the loss of one F atom from adsorbed POF3 to the Ir(111) surface, leaving PF2O* and F* was studied in harmonic transition-state theory on rev-vdW-DF2 (remark: this method missed its lab check on barriers), where its 200 °C forward rate constant, log10(k/s⁻¹) equals 9.0, its 300 °C forward rate constant, log10(k/s⁻¹) equals 9.7, its 400 °C forward rate constant, log10(k/s⁻¹) equals 10.2, its log10(k_rev/s⁻¹) at 300 °C, per site at unit coverages equals 3.7 and its log10 of the reaction probability per incident gas molecule at 300 °C equals -3.9.
the reaction Ni(Cp)* → Ni* + (Cp)* on Al/Ni-terminated NiAl(110) precovered with 12.8 Al per nm² (slab cell with a surface area of 0.94 nm²) was studied in harmonic transition-state theory on optB88-vdW//rev-vdW-DF2 (remark: the same calculation in rev-vdW-DF2 missed its lab check on clean surfaces' barriers; the barrier may be too high, as the path starts above the reactants' lowest state; the saddle is mainly another motion than the bond's breaking), where its 200 °C forward rate constant, log10(k/s⁻¹) equals 3.2, its 300 °C forward rate constant, log10(k/s⁻¹) equals 5.0 and its 400 °C forward rate constant, log10(k/s⁻¹) equals 6.2.
the reaction MoO(acac)2* → Mo(acac)2* + O* on Mo(110) (acac: acetylacetonate) was studied in harmonic transition-state theory on r2SCAN+rVV10//rev-vdW-DF2 (remark: the same calculation in rev-vdW-DF2 missed its lab check on barriers), where its 200 °C forward rate constant, log10(k/s⁻¹) equals 5.1, its 300 °C forward rate constant, log10(k/s⁻¹) equals 6.5, its 400 °C forward rate constant, log10(k/s⁻¹) equals 7.5 and its log10(k_rev/s⁻¹) at 300 °C, per site at unit coverages equals -3.2.
the reaction HF* + O* → OH* + F* on Ru(0001) was studied in harmonic transition-state theory on r2SCAN+rVV10//rev-vdW-DF2 (remark: the same calculation in rev-vdW-DF2 missed its lab check on barriers), where its log10 of the forward rate constant in s⁻¹ at 200 °C, per site at unit coverages equals 10.7, its log10 of the forward rate constant in s⁻¹ at 300 °C, per site at unit coverages equals 10.8, its log10 of the forward rate constant in s⁻¹ at 400 °C, per site at unit coverages equals 10.9 and its log10(k_rev/s⁻¹) at 300 °C, per site at unit coverages equals 10.7.
Within harmonic transition-state theory on optB88-vdW//rev-vdW-DF2, the reaction Rh(C2H4)2(acac)* + O* → Rh(CH3C(O)CHC(CH2)O)(C2H4)2* + OH* on Rh(211) (acac: acetylacetonate) (remark: the same calculation in rev-vdW-DF2 missed its lab check on barriers) is found to have a log10 of the forward rate constant in s⁻¹ at 200 °C, per site at unit coverages of 3.6, a log10 of the forward rate constant in s⁻¹ at 300 °C, per site at unit coverages of 5.1, a log10 of the forward rate constant in s⁻¹ at 400 °C, per site at unit coverages of 6.2 and a log10(k_rev/s⁻¹) at 300 °C, per site at unit coverages of -7.4.
the reaction SiOCH(CH3)2* → CH3CH(CH3)O* + Si* on Si-terminated C49-TiSi2(021) (axes a < c < b) was studied in harmonic transition-state theory on r2SCAN+rVV10//rev-vdW-DF2 (remark: the same calculation in rev-vdW-DF2 missed its lab check on barriers), where its 200 °C forward rate constant, log10(k/s⁻¹) equals 1.9, its 300 °C forward rate constant, log10(k/s⁻¹) equals 3.8, its 400 °C forward rate constant, log10(k/s⁻¹) equals 5.1 and its log10(k_rev/s⁻¹) at 300 °C, per site at unit coverages equals 1.4.
Pt(CH2CHCH2)* dissociation to Pt(CH2CHCH)* + H* on Si-terminated PtSi(011) (cell axes ordered b < a < c) was studied in harmonic transition-state theory on rev-vdW-DF2 (remark: this method missed its lab check on barriers; the barrier may be too low, as DFT didn't follow the whole path), where its 200 °C forward rate constant, log10(k/s⁻¹) equals 3.0, its 300 °C forward rate constant, log10(k/s⁻¹) equals 4.7, its 400 °C forward rate constant, log10(k/s⁻¹) equals 6.0 and its log10(k_rev/s⁻¹) at 300 °C, per site at unit coverages equals 3.8.
Within harmonic transition-state theory on optB88-vdW//rev-vdW-DF2, the fragmentation of surface-bound SiCl3N(C(CH3)(NCH(CH3)2))(CH(CH3)2) into the adsorbates N,N'-diisopropylacetamidinate and SiCl3 on the nickel/silicon-terminated (111) face of NiSi (iPr-amd: N,N'-diisopropylacetamidinate) (remark: the same calculation in rev-vdW-DF2 missed its lab check on barriers; a lower, chelated state may have been missed; only an estimate, as no saddle converged) is found to have a 200 °C forward rate constant, log10(k/s⁻¹) of 0.8, a 300 °C forward rate constant, log10(k/s⁻¹) of 2.9 and a 400 °C forward rate constant, log10(k/s⁻¹) of 4.5.
Within harmonic transition-state theory on rev-vdW-DF2, the reaction cyclo[CH2CH2CH2CH2CHCH]* → cyclo[CH2CH2CH2CHCHCH]* + H* on Al-terminated γ-TiAl(110) (remark: this method missed its lab check on barriers) is found to have a 200 °C forward rate constant, log10(k/s⁻¹) of 1.7, a 300 °C forward rate constant, log10(k/s⁻¹) of 3.5, a 400 °C forward rate constant, log10(k/s⁻¹) of 4.9, a log10(k_rev/s⁻¹) at 300 °C, per site at unit coverages of 2.3 and a log10 of the reaction probability per incident gas molecule at 300 °C of -7.8.
Within harmonic transition-state theory on RPBE//rev-vdW-DF2, SiFI_ads → SiF_ads + I_ads on silicon-terminated CoSi2(111) is found to have a 200 °C forward rate constant, log10(k/s⁻¹) of 7.6, a 300 °C forward rate constant, log10(k/s⁻¹) of 8.5, a 400 °C forward rate constant, log10(k/s⁻¹) of 9.2 and a log10(k_rev/s⁻¹) at 300 °C, per site at unit coverages of 5.0.
H2O* dissociation to OH* + H* over the hexagonal MoSi2(10-11) surface with Si termination was studied in harmonic transition-state theory on RPBE//rev-vdW-DF2, where its 200 °C forward rate constant, log10(k/s⁻¹) equals 8.9, its 300 °C forward rate constant, log10(k/s⁻¹) equals 9.5, its 400 °C forward rate constant, log10(k/s⁻¹) equals 9.9, its log10(k_rev/s⁻¹) at 300 °C, per site at unit coverages equals 1.0 and its log10 of the reaction probability per incident gas molecule at 300 °C equals -6.3.
Within harmonic transition-state theory on optB88-vdW//rev-vdW-DF2, the splitting of SiClN(CH3)2* into N(CH3)2* and SiCl* on the NiSi2(111) surface with silicon as the outermost layer (remark: the same calculation in rev-vdW-DF2 missed its lab check on barriers) is found to have a 200 °C forward rate constant, log10(k/s⁻¹) of 10.1, a 300 °C forward rate constant, log10(k/s⁻¹) of 10.7, a 400 °C forward rate constant, log10(k/s⁻¹) of 11.2 and a log10(k_rev/s⁻¹) at 300 °C, per site at unit coverages of 10.7.
Within harmonic transition-state theory on optB88-vdW//rev-vdW-DF2, Ta(CH3)(a) → Ta(a) + CH3(a) on the Al3Ta(110) surface terminated by Al (remark: the same calculation in rev-vdW-DF2 missed its lab check on barriers) is found to have a 200 °C forward rate constant, log10(k/s⁻¹) of 2.8, a 300 °C forward rate constant, log10(k/s⁻¹) of 4.4, a 400 °C forward rate constant, log10(k/s⁻¹) of 5.6 and a log10(k_rev/s⁻¹) at 300 °C, per site at unit coverages of 8.0.
Within harmonic transition-state theory on rev-vdW-DF2, the elementary step AlClF* → AlCl* + F* at the Al/Ir-terminated (110) surface of IrAl (remark: this method missed its lab check on barriers) is found to have a 200 °C forward rate constant, log10(k/s⁻¹) of 2.3, a 300 °C forward rate constant, log10(k/s⁻¹) of 4.2, a 400 °C forward rate constant, log10(k/s⁻¹) of 5.5 and a log10(k_rev/s⁻¹) at 300 °C, per site at unit coverages of 10.8.
Within harmonic transition-state theory on optB88-vdW//rev-vdW-DF2, Ti(CH3)Cl3* + H* -> TiCl3* + CH4* on N/Ti-terminated TiN (100) (remark: the same calculation in rev-vdW-DF2 missed its lab check on barriers) is found to have a log10 of the forward rate constant in s⁻¹ at 200 °C, per site at unit coverages of 7.1, a log10 of the forward rate constant in s⁻¹ at 300 °C, per site at unit coverages of 8.2, a log10 of the forward rate constant in s⁻¹ at 400 °C, per site at unit coverages of 8.9 and a log10(k_rev/s⁻¹) at 300 °C, per site at unit coverages of 6.7.